Calculated properties

At the r2SCAN with HSE06 band edges level, W_Li in ferroelectric lithium metatantalate (R3c) (remark: spin-orbit coupling matters here, and is left out; less sure for a partly filled d or f shell; a charge may not be stable; the host's gap is unsure) shows a transition level (+4/+3) above E_v of 3.48 eV, a transition level (+4/+3) below E_c of 1.96 eV, a triple donor level (+3/+2) above E_v of 3.70 eV and a triple donor level (+3/+2) below E_c of 1.74 eV. According to scalar-relativistic Hartree-Fock, a two-atom system of uncharged Mg and Y in free space (lowest-energy state found, with respect to the isolated atoms) (remark: not checked against measurements) has an interaction energy at a separation of 1.8 Å of 7.489 eV, an interaction energy at a separation of 2 Å of 4.322 eV, an interaction energy at a separation of 2.2 Å of 2.440 eV, an interaction energy at a separation of 2.4 Å of 1.323 eV, an interaction energy at a separation of 2.6 Å of 0.723 eV and an interaction energy at a separation of 2.8 Å of 0.471 eV. According to HSE06, a single F-for-O substitution in an amorphous oxide with cation composition In:Ga:Zn = 2:1:2 (O site with Ga–O = 1.90 Å and Zn–O = 2.05, 2.05, 2.05 Å before defect formation) (remark: a learned potential made the glass; not checked against measurements; one site in one model; in a larger cell the conduction band may take its electrons; includes a lasting rearrangement of the glass) has a transition level (+1/−1) below E_c of -1.14 eV. At the LAK on r2SCAN geometries level, an O atom (bonded to 2 In and 1 Ga; 2.18 Å from the defect) at an O vacancy (charge 0; the missing O was bonded to 1 In, 1 Ga and 1 Zn; nearest metals Ga at 1.4 Å, Zn at 1.8 Å, In at 2.2 Å, Zn at 3.0 Å and In at 3.5 Å) in underdense amorphous InGaZnO4 of density 5.24 g/cm³ (remark: such values missed their lab check; a learned potential made the glass) shows a ¹⁷O quadrupole coupling C_Q (eQV_zz/h) of 3.49 MHz. According to LAK with a full core hole on r2SCAN geometries, an O atom (neighbours Ga at 1.86 Å (which has 4 O), In at 2.11 Å (5 O), In at 2.17 Å (5 O)) in a-In-Ga-O (cation ratio In:Ga = 1:1) (no defects, quench #2, broadening = 1 eV, energy calibrated to expt. ZnO peak) (remark: such values missed their lab check; a learned potential made the glass) has an O K-edge absorption onset at a cross section of 0.25 Mb of 531.74 eV, an O K-edge absorption centroid position in the 528–548 eV window of 538.20 eV, a photon energy of the 1st of 3 absorption maxima at the oxygen K edge of 533.7 eV, an O K-edge NEXAFS peak energy (2nd peak out of 3) of 537.4 eV and an O K-edge absorption peak energy (3rd of 3 peaks) of 544.9 eV. According to transition-state theory on r2SCAN+rVV10, the reaction Si-O + HBr → Si-Br + H-O of one molecule with one Si-O bond in amorphous carbon-doped silicon oxide (SiCOH) with a methyl/Si molar ratio of two thirds (represented by Si27C18O45H54) (site selected for a low-energy activated complex, Si–O distance 1.65 Å, first shell of 3 O and 1 C for the attacked Si and 2 Si for the leaving O, Si–O–Si = 127°) (remark: not checked against measurements; the glass is a bond-switching model; may be several orders of magnitude too high; rough, as the saddle's unstable mode wasn't resolved; no tunnelling or back reaction) has a log10(k/s⁻¹) at 25 °C, with the molecule already next to the bond of -3.9 and a log₁₀ k_eff (effective rate per bond in s⁻¹, equilibrium with 1 bar gas, 25 °C) of -9.4. At the scalar-relativistic MP2 level, a two-atom system of uncharged Cd and Ta in free space (lowest state identified, atoms colliding head-on, vs. initial relative kinetic energy) (remark: not checked against measurements; lacks spin-orbit coupling, which matters here) shows a turning-point distance for a collision energy of 1 eV of 2.311 angstrom, a turning-point distance for a collision energy of 3 eV of 2.078 angstrom, a turning-point distance for a collision energy of 10 eV of 1.784 angstrom, a turning-point distance for a collision energy of 30 eV of 1.503 angstrom and a turning-point distance for a collision energy of 100 eV of 1.212 angstrom. According to PBEsol, the band of the rock of SiH2 bonded to C and Si (mixed with the motion of the slab's own bonds; one mode per cell) at the reacting site before the step SiH2CH3* → SiH* + CH4(g) (at two bonded surface atoms (Si-SiH2CH3 and Si-H)) on otherwise H-covered Si(110) (1.3 nm² cell) (remark: less sure, as it couples to atoms that were held) has a ν̃_harm of 425 1/cm.